formula & system & method & remark & result \\
\hline
amorphous In-Ga-Zn-O (In:Ga:Zn = 5:1:3) & Ga atom (bonded to 4 O; 3.58 Å from the defect) at an O vacancy (charge 0; the missing O was bonded to 1 Ga and 2 Zn; nearest metals Ga at 1.6 Å, Zn at 1.7 Å, Zn at 1.8 Å, In at 3.0 Å and Ga at 3.4 Å) & r2SCAN & such values missed their lab check; a learned potential made the glass & ⁷¹Ga quadrupolar coupling constant C_Q 16.6 MHz; quadrupolar asymmetry parameter η$_{Q}$ 0.24 \\
hexagonal wurtzite AlN(0001) slab between the Si-terminated (001) surfaces of two CoSi$_{2}$ electrodes shorted together & 8 cation monolayers, fluorite-structured CoSi$_{2}$ epitaxially strained to the film, atomically sharp interfaces, single domain & HSE06 band edges on the r²SCAN+rVV10 line-up & this method missed its lab check; an electrode reconstructed & n-type Schottky barrier with polarisation pointing away from the interface 1.61 eV; electron injection barrier at the electrode to which the polarization points 2.79 eV; E$_{F}$ − E$_{V}$ at the interface that the polarisation points away from 4.08 eV; hole injection barrier at the electrode to which the polarization points 2.90 eV \\